Calculated properties

With r2SCAN, we obtain for La8Pd4O21 (space group P63cm) an electrons per atom (filled shells, O 2p) of 4.7 and a band centre from the Fermi level (filled shells, O 2p) of -2.10 eV.
With r2SCAN, we obtain for ScCoCuSi<sub>2</sub> (space group I-4m2, tetragonal) a bulk modulus of 140 GPa.